First-principles data

According to r2SCAN+rVV10, Pd4Cu5Al in P-1 has a shear modulus μ of 57 GPa and a Young's modulus of 155 GPa.
According to DFT (r2SCAN), Ni5ZnGa2 in Cmmm has a shear modulus μ of 86 GPa and a Young's modulus of 224 GPa.
According to r2SCAN+rVV10, Al4CO4 in Cmc2_1 has a shear modulus μ of 72 GPa and a Young's modulus of 185 GPa.
According to DFT (r2SCAN), V5Ge3 in I4/mcm has a shear modulus μ of 113 GPa and a Young's modulus of 268 GPa.
At the DFT (r2SCAN) level, TiNbO4 in Cmmm shows a shear modulus μ of 101 GPa and a Young's modulus of 264 GPa.
According to r2SCAN+rVV10, Na3GdI3Cl3 in R3 has a shear modulus μ of 9 GPa and a Young's modulus of 23 GPa.
At the r2SCAN+rVV10 level, AgPSe in Pnma shows a shear modulus μ of 11 GPa and a Young's modulus of 30 GPa.
According to DFT (r2SCAN), NiAuBi2 in P-3m1 has a shear modulus μ of 26 GPa and a Young's modulus of 71 GPa.
At the DFT (r2SCAN) level, Pd8Al21 in I4_1/a shows a shear modulus μ of 60 GPa and a Young's modulus of 156 GPa.
According to DFT (r2SCAN), Sr2B2O5 in P2_1/c has a shear modulus μ of 32 GPa and a Young's modulus of 84 GPa.
According to DFT (r2SCAN), SrIn2O4 in Fd-3m has a shear modulus μ of 31 GPa and a Young's modulus of 86 GPa.
According to DFT (r2SCAN), η-carbide W6Fe6C has a shear modulus μ of 134 GPa and a Young's modulus of 345 GPa.
According to DFT (r2SCAN), Zr4InC3 in P6_3/mmc has a shear modulus μ of 115 GPa and a Young's modulus of 279 GPa.
At the r2SCAN+rVV10 level, Ag2CuSnS4 in I-42m shows a shear modulus μ of 16 GPa and a Young's modulus of 45 GPa.
At the r2SCAN+rVV10 level, monazite-type LaCrO4 shows a shear modulus μ of 45 GPa and a Young's modulus of 120 GPa.
At the DFT (r2SCAN) level, Cu16In7VO32 in C2 shows a shear modulus μ of 60 GPa and a Young's modulus of 159 GPa.